{"formula": "gaseous SiCl2(CH2CH2CH3)(OSiH2OSiH2Cl)", "xc": "ωB97X-D3(BJ)", "dipole moment [D]": 0.80}